Calculated properties

When glassy In-Sn-O (cation ratio In:Sn = 51:49) is calculated with r2SCAN+rVV10 (remark: a learned potential made the glass; this method failed its lab check; its conductivities tend to be low), the Allen-Feldman thermal conductivity (100 K) is 0.441 W/(m K), the Allen-Feldman thermal conductivity (150 K) is 0.585 W/(m K), the Allen-Feldman thermal conductivity (200 K) is 0.686 W/(m K), the Allen-Feldman thermal conductivity (250 K) is 0.756 W/(m K), the Allen-Feldman thermal conductivity (400 K) is 0.865 W/(m K) and the Allen-Feldman thermal conductivity (500 K) is 0.897 W/(m K).